At the B1WC level, anatase-type SnO2 in I41/amd, tetragonal (remark: doubtful: it includes the strain energy of another functional's geometry) shows a total energy with respect to the Cc structure of -372.6 meV per atom.